{"compound": "substitutional Y on the W site in amorphous W50Si20N30", "system": "mean over sites", "method": "r2SCAN meta-GGA", "remark": "not checked against measurements; a learned potential made the glass; some hops end in hardly any well; only 2 sites gave a value; sites were chosen for an easy hop of the host's atom", "barrier to hop into a neighbouring W vacancy [eV]": 1.07}